Calculated properties

Q: What does DFT-r2SCAN give for orthorhombic Fe$_{2}$RbSe$_{3}$ in Cmcm?
A: The V/N is 27 A^3/atom.

Task: estimate the DFT-r2SCAN result for cubic Be$_{3}$SiB$_{2}$ in Pn$\bar{3}$m (no spin).
Answer: V/N 9 A^3/atom

Task: estimate the DFT-r2SCAN result for VSiF6 in Fm-3m.
Answer: V/N 13 A^3/atom

Q: What does DFT-r2SCAN give for hexagonal Be$_{3}$NiZr$_{2}$ in P6/mmm?
A: The V/N is 14 A^3/atom.